Computed values

- Ta(NtBu)(NEt2)3 adsorbed on amorphous Al2O3 with 7.2 F per nm², 0.45 intact molecules per nm²: r²SCAN+rVV10 (remark: not checked against measurements; one small patch, and a learned potential made the glass; the surface is metastable, as it has a lower form; a bond of the surface opens) adsorption energy (negative if bound) -2.33 eV
- organosilicate glass (SiCOH) with one methyl group to each Si (modelled as Si22C22O33H66), one HF molecule: transition-state theory on r²SCAN+rVV10 (remark: not checked against measurements; the glass is a bond-switching model; uncertain by an order of magnitude or more; a real film may be far more permeable; in some cells a lower path may be missing, or one of the path's saddles is unconfirmed, so the barrier may be too low, or the top is approximate, as no saddle converged) log10 of the permeability in mol/(m s Pa) (dilute gas, 200 °C, median over 5 cells) -13.3, log10 of the permeability in mol/(m s Pa) (dilute gas, 400 °C, median over 5 cells) -13.6
- cubic cobalt monosilicide (CoSi) [No. 198], phosphorus atoms randomly occupying silicon lattice sites, defect-to-lattice-site ratio 6.2:100, corresponding to 12% of the silicon positions: GGA-PBEsol density of states at the Fermi level 0.30 states/(eV atom)
- reaction Al(C2H5)3Cl* + TiCpCl2* → Ti(C2H5)CpCl2* + Al(C2H5)2Cl* on Al-terminated γ-TiAl(110): harmonic transition-state theory on r²SCAN+rVV10//rev-vdW-DF2 (remark: the same calculation in rev-vdW-DF2 missed its lab check on barriers; the energy of spin polarization is rev-vdW-DF2's; a lower path, on which other bonds change too, may exist; only an estimate, as no saddle converged; the slab's lower magnetic state isn't used; further bonds break past the saddle) log10 of the forward rate constant in s⁻¹ (200 °C, per site at unit coverages) -4.5, log10 of the forward rate constant in s⁻¹ (300 °C, per site at unit coverages) -1.6, log10 of the forward rate constant in s⁻¹ (400 °C, per site at unit coverages) 0.5
- gaseous WCl3Br2, name: dibromotrichlorotungsten: binary-encounter-Bethe (BEB) theory on Hartree-Fock orbitals with an ωB97M-V threshold (remark: not checked against measurements; its ionization threshold is unsure; Hartree-Fock's electronic state may differ from DFT's) total electron-impact ionization cross section at 10 eV 0.0972 Å², total electron-impact ionization cross section at 12 eV 0.356 Å², total electron-impact ionization cross section at 15 eV 2.49 Å², total electron-impact ionization cross section at 20 eV 7.62 Å², total electron-impact ionization cross section at 30 eV 14.2 Å², total electron-impact ionization cross section at 50 eV 19.3 Å²
- dissociation of adsorbed MoOCl into adsorbed MoO and Cl on Mo/N-terminated β-Mo$_2$N(001): RPBE//rev-vdW-DF2 (remark: this method puts whole depositions too far uphill) reaction energy (each species adsorbed separately) 1.00 eV
- polar o-phase (Pca21) ZrO$_2$ (111) film with 8 layers of metal ions and vacuum on both sides, P$_s$ along c, 1 × (F⁻ adsorbed on the + face, F replacing O on the − face) per cell of area 46 Å²: r²SCAN+rVV10 (remark: not checked against measurements; the k-mesh can miss a band edge) ionisation energy (polarization's positive face) 7.14 eV, ionisation energy (polarization's negative face) 6.84 eV, electron affinity (polarization's positive face) 3.03 eV, electron affinity (polarization's negative face) 2.74 eV, calculated band gap (counting any surface states) 4.11 eV
- beta-trisilicon tetranitride, $\mathrm{N_{i}}$ center, charge -3, C3h symmetry, atom: the defect's N, with 3 Si as neighbours: PBEsol at r²SCAN's lattice single-atom (Einstein) wavenumber (stiffest axis, with all other atoms held) 852 cm-1
- antipolar Pbca phase of Hf$_{0.5}$Zr$_{0.5}$O$_2$ with Mg substituted on 3.12% of the cation sites and 1.56% of the O sites vacant for charge compensation, epitaxially strained to the (111) plane of the polar phase at -2% biaxial strain, in its own lowest-energy orientation, single Zr$_{16}$Hf$_{15}$MgO$_{63}$ SQS: HSE06 on r²SCAN+rVV10 geometries (remark: not checked against measurements) energy relative to the polar Pca21 film -14.5 meV per formula unit
- SiO$_2$ on the {0001} faces of 4H-SiC, C dangling bond (backed by three Si) (charge -1; 0.8 Å into the 4H-SiC from the interface at the C face (000-1) of 4H-SiC; nearest its centre are C at 0.0 Å, Si at 1.8 Å and Si at 1.8 Å) in a stack: PBEsol on HSE06 geometries (remark: atoms' shifts narrowly missed their lab check; one small model of the interface) initial-state C 1s binding-energy shift caused by the defect (one atom 0.0 Å from the defect's centre) -1.75 eV, initial-state Si 2p binding-energy shift caused by the defect (mean over 3 atoms 1.8 Å from the defect's centre) -0.87 eV, initial-state C 1s binding-energy shift caused by the defect (mean over 2 atoms 3.0 Å from the defect's centre) -0.59 eV, initial-state C 1s binding-energy shift caused by the defect (mean over 6 atoms 3.1 Å from the defect's centre, the lower in value of 2 sorts there) -0.57 eV, initial-state C 1s binding-energy shift caused by the defect (one atom 3.1 Å from the defect's centre, the higher in value of 2 sorts there) -0.54 eV, initial-state O 1s binding-energy shift caused by the defect (one atom 3.1 Å from the defect's centre, the lower in value of 2 sorts there) -0.69 eV
- the gas-phase ion-pair formation e⁻ + HfHCl2 → HfHCl⁺ + Cl⁻ + e⁻: PBE0-D3(BJ)//ωB97X-D3(BJ) (remark: not checked against measurements) thermochemical threshold energy at 0 K 9.01 eV
- H-terminated Si(001)-(2×1) under −3.0% in-plane strain, reaction SiH4(g) + H* → SiH3* + H2(g) (exchange with a surface group; the molecule's Si atom gives one of its own H atoms to the leaving group, and takes the surface's) at a surface Si atom, 2.22 nm² simulation cell: r²SCAN+rVV10 zero-point correction to the activation barrier (from the adsorbed state) -0.12 eV, zero-point correction to the transition-state energy (relative to the separated reactants) -0.09 eV, zero-point correction to the adsorption energy before reaction 0.03 eV, zero-point correction to the reaction energy (from the separated reactants to the separated products) -0.10 eV